Task: estimate the r2SCAN+rVV10 result for orthorhombic InS(100) grown on trigonal CaI2(0001), coincidence cell 2.
Answer: work of separation (WoS) 0.0968 J/m2, shortest film–substrate distance 3.62 angstrom and interface dipole potential 0.0625 eV

Task: estimate the r2SCAN+rVV10 result for orthorhombic CuTe(001) grown on CuAu-I-type MnPt(001).
Answer: work of separation (WoS) 1.45 J/m2, shortest film–substrate distance 2.61 angstrom and ΔΦ (CuTe relative to MnPt) 0.235 eV

Q: What does r2SCAN+rVV10 give for 4H-CdBr2(0001) [4H polytype] grown on tetragonal TlSe(100)?
A: The work of separation (WoS) is 0.187 J/m2, the shortest film–substrate distance is 3.58 angstrom and the interface dipole potential is -0.118 eV.

Task: estimate the r2SCAN+rVV10 result for cubic Ca(100) grown on body-centered cubic Nb(110).
Answer: work of separation (WoS) 1.81 J/m2, shortest film–substrate distance 3.06 angstrom and ΔΦ (Ca relative to Nb) -1.86 eV

Q: What does r2SCAN+rVV10 give for hexagonal V2AlC(0001) grown on orthorhombic LaYO3(110) (remark: this method failed a lab check: work of separation)?
A: The work of separation (WoS) is 1.86 J/m2.

Q: What does r2SCAN+rVV10 give for cation-ordered rock-salt Li3NbO4(110) grown on cubic BeS(110)?
A: The work of separation (WoS) is 0.526 J/m2, the shortest film–substrate distance is 1.58 angstrom and the interface dipole potential is -1.41 eV.

Task: estimate the r2SCAN+rVV10 result for hexagonal Hf(0001) grown on full-Heusler Co2MnSn(111).
Answer: work of separation (WoS) 5.09 J/m2, shortest film–substrate distance 2.26 angstrom and ΔΦ (Hf relative to Co2MnSn) 0.528 eV

Task: estimate the r2SCAN+rVV10 result for I41/a CaWO4(001) on P-3m1 Ge2Sb2Te5(0001).
Answer: work of separation (WoS) 0.283 J/m2, shortest film–substrate distance 3.22 angstrom and interface dipole potential 0.175 eV

Q: What does r2SCAN+rVV10 give for B2 ThTe(111) grown on α-Li2O(111) (remark: this method failed a lab check: work of separation)?
A: The work of separation (WoS) is 1.02 J/m2.

Task: estimate the r2SCAN+rVV10 result for cubic NbO(100) grown on TaN(10-10) [P-62m], coincidence cell 2.
Answer: work of separation (WoS) 4.08 J/m2, shortest film–substrate distance 2.01 angstrom and ΔΦ (NbO relative to TaN) -1.24 eV

Task: estimate the r2SCAN+rVV10 result for monoclinic MoO2(10-1) grown on cubic ZrO2(110), coincidence cell 3 (remark: this method failed a lab check: work of separation).
Answer: work of separation (WoS) 1.63 J/m2

Task: estimate the r2SCAN+rVV10 result for Sb(0001) bonded to Ta-terminated Ta2N(10−11).
Answer: interfacial cleavage energy 2.93 J/m2, work of adhesion W_ad (at most 2γ_metal) 0.601 J/m2, contact angle θ 0 deg and interface distance d_int 1.01 angstrom

Task: estimate the r2SCAN+rVV10 result for hexagonal Cr2AlC(0001) grown on tetragonal Ti2N(110).
Answer: work of separation (WoS) 4.20 J/m2, shortest film–substrate distance 2.23 angstrom and ΔΦ (Cr2AlC relative to Ti2N) 1.29 eV

Task: estimate the r2SCAN+rVV10 result for tetragonal TiH2(101) grown on trigonal PtSe2(0001).
Answer: work of separation (WoS) 0.836 J/m2, shortest film–substrate distance 2.43 angstrom and ΔΦ (TiH2 relative to PtSe2) -0.785 eV

Q: What does r2SCAN+rVV10 give for P63/mmc Hf(10-10) on P63mc GaN(10-10) (remark: this method failed a lab check: work of separation)?
A: The work of separation (WoS) is 4.22 J/m2.

Task: estimate the r2SCAN+rVV10 result for cubic Rb2PtCl6(110) grown on cubic Si(110), coincidence cell 2.
Answer: work of separation (WoS) 0.626 J/m2, shortest film–substrate distance 2.12 angstrom and interface dipole potential 0.897 eV

Task: estimate the r2SCAN+rVV10 result for R-3c LaAlO3(10-14) on Pm-3m SrTiO3(110).
Answer: work of separation (WoS) 3.46 J/m2, shortest film–substrate distance 1.90 angstrom and interface dipole potential 0.0289 eV

Task: estimate the r2SCAN+rVV10 result for Fm-3m YSe(100) on Fd-3m HfMo2(100).
Answer: work of separation (WoS) 2.18 J/m2, shortest film–substrate distance 2.53 angstrom and ΔΦ (YSe relative to HfMo2) -1.18 eV

Q: What does r2SCAN+rVV10 give for tetragonal Sm2O2Te(102) grown on cubic ZnS(100)?
A: The work of separation (WoS) is 0.970 J/m2, the shortest film–substrate distance is 1.96 angstrom and the interface dipole potential is -1.29 eV.

Q: What does r2SCAN+rVV10 give for cubic VN(100) grown on rhombohedral RbHoS2(0001) (remark: this method failed a lab check: work of separation)?
A: The work of separation (WoS) is 0.284 J/m2.

Task: estimate the r2SCAN+rVV10 result for tetragonal Sn(101) grown on tetragonal CoPt(100).
Answer: work of separation (WoS) 3.16 J/m2, shortest film–substrate distance 2.61 angstrom and ΔΦ (Sn relative to CoPt) -0.429 eV

Task: estimate the r2SCAN+rVV10 result for cubic MgAl2O4(110) grown on cubic InSb(110).
Answer: work of separation (WoS) 0.532 J/m2, shortest film–substrate distance 2.17 angstrom and interface dipole potential -0.0363 eV

Q: What does r2SCAN+rVV10 give for Cu3Au-type VIr3(100) grown on cubic YZn(100)?
A: The work of separation (WoS) is 4.65 J/m2, the shortest film–substrate distance is 2.46 angstrom and the ΔΦ (VIr3 relative to YZn) is 0.882 eV.

Q: What does r2SCAN+rVV10 give for orthorhombic WP2(010) grown on cubic HfN(100)?
A: The work of separation (WoS) is 1.97 J/m2, the shortest film–substrate distance is 2.59 angstrom and the ΔΦ (WP2 relative to HfN) is 2.90 eV.